DFT results

| crystal | system | functional | electron affinity (EA) [eV] |
|---|---|---|---|
| KNO3-IV | (010) surface, 10.6 Å thick film | PBEsol+D3 | 3.57 |